ωB97M-V//PBE0-D3(BJ) predicts that the gas-phase reaction MoCl5(NiPr2) → MoCl5 + NiPr2 (remark: not checked against measurements; unsure, as CCSD(T) disagrees; spin-contaminated) has a Gibbs energy of reaction at 298 K and 1 bar of 20 kJ/mol and a Gibbs energy of reaction at 500 K and 1 bar of -23 kJ/mol.
ωB97M-V//PBE0-D3(BJ) predicts that the gas-phase reaction TaCl5(AsH3) → TaCl5 + AsH3 (remark: not checked against measurements) has a Gibbs energy of reaction at 298 K and 1 bar of 2 kJ/mol, a Gibbs energy of reaction at 500 K and 1 bar of -28 kJ/mol and a Gibbs energy of reaction at 700 K and 1 bar of -58 kJ/mol.